Simulation summary

compound; space group; method; average volume per atom [Å³ per atom]
trigonal calcium bismuth antimonide Ca₄Bi₃Sb; P3m1, #156; PBEsol; 32.5
rhombohedral lutetium zirconium oxide Lu₃Zr₄O₁₂; R3, #146; r2SCAN; 12.5